CaPS3 in R-3
functional: SCAN+rVV10
calculated band gap: 3.18 eV

RhAg₂Zn₃ in P4/mmm, tetragonal
functional: HSE03
calculated band gap: 0.00 eV

HfMnO₄(010) in P2/c, monoclinic, film thickness 10.3 Å
functional: GGA-PBEsol
remark: not the ground state
calculated band gap: 0.63 eV

Mn₃CrFe₃Co₄Si₅ in R3m, rhombohedral
functional: r²SCAN
remark: doubtful
calculated band gap: 0.00 eV

U₂Co₂Sn in P4/mbm, tetragonal
functional: MS0
remark: doubtful
calculated band gap: 0.00 eV

BaMgZn₂Ga₂(112̄0) in P3̄m1, trigonal, film thickness 6.6 Å
functional: HSE12s
calculated band gap: 0.00 eV

BaSrAgBi(110) in F4̄3m, cubic, film thickness 11.5 Å
functional: HSEsol
calculated band gap: 0.32 eV

Zr₂S₃Se in Pmn2₁, orthorhombic, atomically thin sheet, 1L
functional: HSE06+D3
calculated band gap: 1.61 eV

ZrSe₂I₂ in C2/m, monoclinic, atomically thin sheet, 1L
functional: HSE06+D3
calculated band gap: 2.21 eV

Mo₄AlGeC₂ in Amm2, orthorhombic
functional: HSE06
calculated band gap: 0.00 eV

Li₂Ga₂SeTe₃ in C2, monoclinic
functional: DD-PBE0
calculated band gap: 2.60 eV

AgAu3Cu2Ga4 in Amm2
functional: HSE06
calculated band gap: 0.00 eV